According to PW6B95-D3(BJ)//ωB97X-D3(BJ), the gas-phase reaction HN(CH3)2 + Si(O)(OSiH3)3 → CH3NHCH2 + Si(OH)(OSiH3)3 (second reactant: a molecular model of a non-bridging oxygen, which is an Si-O radical; surface modeled: silica) (remark: not checked against measurements) has a ΔH<sub>r</sub>(T = 298 K) of -123.6 kJ/mol.
At the PW6B95-D3(BJ)//ωB97X-D3(BJ) level, the gas-phase abstraction AlF3 + CH3 → AlF2 + CH3F shows a ΔH<sub>r</sub>(T = 298 K) of 168.3 kJ/mol.